Computed values

Within DFT-PBEsol, rhombohedral Cu3Se2 [R32] is found to have a phonon-limited resistivity at 300 K of 89 μΩ cm.